DFT results

orthorhombic FePtPdNi intermetallic (Pmmm, No. 47), [001] axis strained uniaxially by -2% by optB86b-vdW → mean density of states in a window of roughly ±0.2 eV centred on EF 0.935 states/eV per atom, ⟨vF⟩ 2.822 10⁵ m/s, DOS spin polarization near EF -59.16 %, largest local spin magnetic moment μ_spin 3.146 μ_B
ZrTi3Si2Ge2 (Pm) by LAK → mean density of states in a window of roughly ±0.2 eV centred on EF 0.270 states/eV per atom
cubic LiZnAuSn intermetallic (F-43m, No. 216), under an applied pressure of 4.5 GPa by DFT (LDA) → mean density of states in a window of roughly ±0.2 eV centred on EF 0.206 states/eV per atom, ⟨vF⟩ 11.06 10⁵ m/s
orthorhombic TaTiO4 (tantalum titanium oxide) (Cmmm, No. 65), in the unit cell of TaNbO4 by revPBE → mean density of states in a window of roughly ±0.2 eV centred on EF 0.438 states/eV per atom, DOS spin polarization near EF 51.84 %, largest local spin magnetic moment μ_spin 0.484 μ_B
AgCuPt (P3m1) by PW91 → mean density of states in a window of roughly ±0.2 eV centred on EF 0.379 states/eV per atom, ⟨vF⟩ 8.252 10⁵ m/s
simple cubic antimony, under an applied pressure of 3 GPa by DFT-PBEsol (remark: doubtful) → mean density of states in a window of roughly ±0.2 eV centred on EF 0.465 states/eV per atom
hexagonal RhCuAl6 intermetallic (P-6m2, No. 187), under an applied pressure of 2.5 GPa by DFT (r2SCAN) → mean density of states in a window of roughly ±0.2 eV centred on EF 0.315 states/eV per atom
NbTa3P4 (Pm), -1.2% uniaxial strain along [100] by DFT-PBEsol → mean density of states in a window of roughly ±0.2 eV centred on EF 0.319 states/eV per atom, E(ε) − E(0) 1.323 meV atom⁻¹, uniaxial normal stress (compression negative) -2.319 GPa